Calculated properties

Crystal	Space group	Case	Method	δIS(⁵⁷Fe) [mm/s]
Ba₂Fe₂Al₂H₁₃	#1	element: Fe	r²SCAN, calibrated	0.13
Fe₃O₃(OH)₂	#11	element: Fe	r²SCAN, calibrated	0.65